Computed values

Calculations on a Ru-on-Si substitution in 3C-SiC (3C polytype, charge +1, spin 1/2, about D2d symmetry, nucleus: Ru with 4 C at 1.96 Å, part of the defect and with the most spin) with DFT-HSE06 (remark: not checked against measurements) yield a ¹⁰¹Ru quadrupole coupling constant CQ of 171 MHz and an asymmetry of the EFG tensor of 0.00.